Simulation summary

formula & space group & case & functional & remark & result \\
\hline
SrCoTeO$_5$ & C2/c & - & HSE06 & - & ΔH$_f$ -1.8 eV atom⁻¹ \\
K$_2$PtAs$_2$(100) slab & Cmcm & film 12.6 angstroms in thickness & HISS & - & electron affinity χ 2.0 eV \\
ScWCr$_4$ & F$\bar{4}$3m & - & PBEsol & - & N(E) within ~0.4 eV of E$_F$ 0.738 states/eV per atom; Hill-averaged shear modulus G$_H$ 88.73 GPa; VRH-averaged elastic modulus E 236.0 GPa; single-crystal elastic constant C11 336.0 GPa; single-crystal elastic constant C12 178.2 GPa; single-crystal elastic constant C44 95.95 GPa \\
Fe6PdNi5 & Cmmm & (010) surface, 10.6 Å film & HSE12s & doubtful: it includes the strain energy of another functional's geometry & E$_{surf}$ 1.4 J m-2 \\
KInS & Cmcm & (001) surface, 12.0 Å film & HISS & - & ionization potential 4.0 eV \\
Cr4Al & I4/m & (110) surface, 9.0 Å film & HSE06 & - & N(E) within ~0.2 eV of E$_F$ 0.288 states/eV per atom \\
TeSe$_5$(100) slab & C2 & film 15.8 angstroms in thickness & HSE06@PBE & - & electron affinity χ 5.0 eV \\
MgZn$_3$Se$_3$Te & R3m & - & r2SCAN & - & volume 25 Å^3/atom \\
BaSrGa4Te8 & C222 & - & AM05 & doubtful: it includes the strain energy of another functional's geometry & ΔH$_f$ -0.7 eV atom⁻¹ \\
MnAgAl$_2$(110) slab & P4/mmm & film 9.8 angstroms in thickness & PBEsol & - & electron work function 4.7 eV \\
cubic Laves phase TiCo$_2$ & - & $\mathrm{Sc_{Co}}$, 1 out of 16 & PBEsol & - & energy of substitution 1.4 eV \\
Mg$_3$Pd$_3$Ga$_2$(001) slab & Cmcm & film 19.6 angstroms in thickness & HSE06 & - & theoretical VBM–CBM gap 0.0 eV \\
Hf$_2$ZrTiTe$_8$ & C2/m & sheet, thickness 1 layer & r²SCAN+D3(BJ) & - & average distance from each atom to its closest neighbor 2.845 Å; thickness d from the bottommost to the topmost atom 3.556 Å; a 3.939 Å; b-axis length 13.63 Å \\
TiSi$_4$C$_5$ & Imm2 & neutral $\mathrm{V_{Ti}}$, simulation box of 50 atoms & PBEsol & - & M$_{tot}$ per cell 2 Bohr magnetons \\
Ta$_3$Si & P1 & $\mathrm{Ti_{Ta}}$ (4-fold site), 1 out of 24 & r2SCAN & - & a 5.112 Å; b-axis length 7.688 Å; lattice constant c 7.684 Å; average distance from the impurity site to the 4 nearest atoms 2.616 Å; volumetric strain based on volume per atom -0.190 % \\
Hf$_2$NbAl(010) slab & Cmcm & film 9.9 angstroms in thickness & HSE06 & doubtful: it includes the strain energy of another functional's geometry & E$_{surf}$ 2.2 J m-2 \\
Tl$_2$PdFBr$_3$ & Amm2 & $\mathrm{I_{Br}}$ (site 1 of 2), 1 out of 12 & HSE06 & doubtful: it includes the strain energy of another functional's geometry & energy of substitution 0.3 eV \\
MgRh2BiO6 & R3 & C substituting for O (3-fold site), 1 in 24 & r2SCAN & - & energy of substitution 4.4 eV \\
Cu2HfS3 & P21/m & - & PBEsol & - & volume 18 Å^3/atom \\
SrCaCr$_2$O$_8$ & I$\bar{4}$m2 & - & r²SCAN+rVV10 & - & volume 14 Å^3/atom \\
Hf$_2$O(010) slab & Pnnm & film 8.5 angstroms in thickness & HSE06 & - & N(E) within ~0.2 eV of E$_F$ 0.675 states/eV per atom \\
TiAu$_4$Zn$_3$ & Cmmm & - & SCAN & - & N(E) within ~0.4 eV of E$_F$ 0.474 states/eV per atom \\
TiTe4 & P4/mcc & (110) surface, 18.2 Å film & mBEEF & doubtful: it includes the strain energy of another functional's geometry & E$_{surf}$ 0.1 J m-2 \\
Ti$_2$RhN & R$\bar{3}$m & $\mathrm{C_{N}}$, 1 out of 7 & HSE06 & - & N(E) within ~0.4 eV of E$_F$ 0.509 states/eV per atom \\
ZrTiSnSe$_6$ & P3m1 & $\mathrm{Ga_{Sn}}$, 1 out of 4 & optPBE-vdW & - & theoretical occupied-unoccupied gap 0.000 eV \\
AcZn$_2$PN$_4$ & I$\bar{4}$2m & neutral $\mathrm{V_{P}}$, simulation box of 32 atoms & r2SCAN & - & average nearest-neighbor outward relaxation at the defect site 0.328 Å; maximum host-atom displacement 0.348 Å \\
SrLa2ZrO6 & R3 & Ti substituting for Zr, 1 in 4 & HSE06 & - & a 5.980 Å; lattice constant c 15.22 Å; average distance from the impurity site to the 6 nearest atoms 2.010 Å; volumetric strain based on volume per atom -1.670 % \\
KLiNb$_2$O$_6$ & R3 & - & SevenNet-0 (machine-learned potential) & - & ΔH$_f$ -2.5 eV atom⁻¹ \\
Pt7Ag5 & P2/m & (100) surface, 17.8 Å film & EAM (force field) & - & E$_{surf}$ 2.1 J m-2 \\
Ba$_6$O$_5$F(010) slab & C2/m & film 5.8 angstroms in thickness & r2SCAN & - & E$_{surf}$ 1.1 J m-2 \\
MgPdAuZn & - & (110) film, ~13 Å thick & BEEF-vdW & - & electron work function 4.5 eV \\
Ru$_4$Ir$_4$Ni(001) slab & I4/mmm & film 7.5 angstroms in thickness & MACE-MPA-0 (machine-learned potential) & - & E$_{surf}$ 2.8 J m-2 \\